Computed values

r²SCAN gives a Cd_{Ti} center in C54 TiSi2 (1 of 12 replaced) a D(E) averaged from about 0.4 eV below to about 0.4 eV above EF of 0.344 states/eV per atom.
HSE predicts that a Co_{Ni} center in NiRh2S4 (I41/amd, tetragonal) (1 of 4 replaced) has a D(E) averaged from about 0.4 eV below to about 0.4 eV above EF of 0.391 states/eV per atom.
HSE predicts that NbMo2Pt (P42/mmc, tetragonal) has a D(E) averaged from about 0.4 eV below to about 0.4 eV above EF of 0.878 states/eV per atom.
HSE predicts that a neutral Te vacancy (next to 6 Te) in SbTe5 (P2/m) (48-atom cell) has a D(E) averaged from about 0.4 eV below to about 0.4 eV above EF of 0.381 states/eV per atom.
r²SCAN+rVV10 gives a Sn_{Nb} center in Nb4O5 (P42/nmc, tetragonal) (1 of 16 replaced) (remark: doubtful: a missing or small moment may come from starting with too little spin, or none) a D(E) averaged from about 0.4 eV below to about 0.4 eV above EF of 0.283 states/eV per atom.
mBEEF gives Sr2Ir3AgSn4 (P-4m2, tetragonal) a D(E) averaged from about 0.4 eV below to about 0.4 eV above EF of 0.587 states/eV per atom.
HSEsol predicts that a neutral Va_{Nb} center in NbWMo6 (P4/mmm, tetragonal) (32-atom supercell) has a D(E) averaged from about 0.4 eV below to about 0.4 eV above EF of 0.475 states/eV per atom.
GGA-PBEsol gives Y3Zn4Al7 (P-1, triclinic) a D(E) averaged from about 0.4 eV below to about 0.4 eV above EF of 0.363 states/eV per atom.
HSE gives Nb8CuRh7 (I4/mmm, tetragonal) (mid pair) a D(E) averaged from about 0.4 eV below to about 0.4 eV above EF of 0.692 states/eV per atom.
HSE predicts that a neutral Sn vacancy in La3Y2Sn3 (P63/mcm) (32-atom cell) has a D(E) averaged from about 0.4 eV below to about 0.4 eV above EF of 0.766 states/eV per atom.
HSE12s predicts that a Be_{Sn} center in A15 Mo3Sn (1 of 8 replaced) has a D(E) averaged from about 0.4 eV below to about 0.4 eV above EF of 0.443 states/eV per atom.
r²SCAN-L gives TaNiSi (R-3m) a D(E) averaged from about 0.4 eV below to about 0.4 eV above EF of 0.538 states/eV per atom.
WC gives a Ni_{Co} center (next to 6 Co, 3 Rh and 3 Ru) in Ru5Rh3Co4 (P3m1, trigonal) (with 25% nickel) a D(E) averaged from about 0.4 eV below to about 0.4 eV above EF of 1.124 states/eV per atom, a degree of spin polarisation around EF of -7.19 %, a total spin magnetic moment of the cell of 4.415 Bohr magnetons and a maximum local spin moment of 1.696 Bohr magnetons.
GGA-PBEsol gives Pb substituting for In (5-fold site) in BaIrPdIn2 (Cmme) (1 in 12) a D(E) averaged from about 0.4 eV below to about 0.4 eV above EF of 0.564 states/eV per atom.
GGA-PBEsol gives Ti3TaN (Pm-3m, cubic) a D(E) averaged from about 0.4 eV below to about 0.4 eV above EF of 0.655 states/eV per atom.
DFT-LDA gives Ca substituting for Ti in β-Ti3Au (Pm-3n) (1 in 24) a D(E) averaged from about 0.4 eV below to about 0.4 eV above EF of 1.232 states/eV per atom.
GGA-PBEsol predicts that Ir substituting for Si in fluorite-type CoSi2 (Fm-3m) (1 in 32) has a D(E) averaged from about 0.4 eV below to about 0.4 eV above EF of 0.365 states/eV per atom.
GGA-PBEsol predicts that Rh substituting for Co (site 2 of 3) in Ir2Co5 (R-3m) (5% Rh) has a D(E) averaged from about 0.4 eV below to about 0.4 eV above EF of 1.293 states/eV per atom, a degree of spin polarisation around EF of -27.73 %, a total spin magnetic moment of the cell of 32.92 Bohr magnetons and a maximum local spin moment of 1.732 Bohr magnetons.
GFN1-xTB (tight binding) gives As substituting for Sn (next to 2 Si and 2 Sn) in Sn2GeSi11 (P1) (1 in 4) a D(E) averaged from about 0.4 eV below to about 0.4 eV above EF of 0.256 states/eV per atom.
HSE gives a Cu_{Ni} center (4-fold site) in Sr2PtNi3Ge4 (C222, orthorhombic) (1 of 9 replaced) a D(E) averaged from about 0.4 eV below to about 0.4 eV above EF of 0.389 states/eV per atom.
SG4 predicts that RuBiAs (P21/c, monoclinic) has a D(E) averaged from about 0.4 eV below to about 0.4 eV above EF of 0.646 states/eV per atom.
mBEEF gives Ta2Se (P4/nmm, tetragonal) a D(E) averaged from about 0.4 eV below to about 0.4 eV above EF of 0.554 states/eV per atom.
DFT-LDA gives a neutral Y interstitial in YPdGa2Al4 (P4/mmm) (32-atom cell) a D(E) averaged from about 0.4 eV below to about 0.4 eV above EF of 0.354 states/eV per atom.
v2-sregTM gives Y5Zr3N8 (R-3m) a D(E) averaged from about 0.4 eV below to about 0.4 eV above EF of 0.212 states/eV per atom.
r²SCAN gives YSc2CBi (P2/m, monoclinic) a D(E) averaged from about 0.4 eV below to about 0.4 eV above EF of 0.723 states/eV per atom.
r²SCAN predicts that a neutral Mo_{Al} center in Mo6PtAl (P-4m2, tetragonal) (32-atom supercell) has a D(E) averaged from about 0.4 eV below to about 0.4 eV above EF of 0.721 states/eV per atom.
HSE predicts that a neutral Rh_{Pt} center in Sr2Rh3Pt (R-3m, rhombohedral) (24-atom supercell) has a D(E) averaged from about 0.4 eV below to about 0.4 eV above EF of 0.560 states/eV per atom.
MS1 predicts that an Al_{Si} center in Ir2Si (Pnma, orthorhombic) (1 of 8 replaced) has a D(E) averaged from about 0.4 eV below to about 0.4 eV above EF of 0.448 states/eV per atom.
HSE12s predicts that a neutral Rh_{Zn} center in Ca2Rh3Zn (R-3m, rhombohedral) (24-atom supercell) has a D(E) averaged from about 0.4 eV below to about 0.4 eV above EF of 0.421 states/eV per atom.
r²SCAN predicts that Mo3Co2PtAl2 (Pm, monoclinic) (remark: doubtful: the cells may be in different spin or electronic states, so their differences needn't come from the stated change) has a D(E) averaged from about 0.4 eV below to about 0.4 eV above EF of 0.863 states/eV per atom.
r²SCAN+rVV10 gives an Al_{Co} center in Nb2CoSi2 (C2/m, monoclinic) (1 of 6 replaced) a D(E) averaged from about 0.4 eV below to about 0.4 eV above EF of 0.471 states/eV per atom.
optPBE-vdW predicts that Sc4AsTe3 (Cmmm) has a D(E) averaged from about 0.4 eV below to about 0.4 eV above EF of 0.641 states/eV per atom.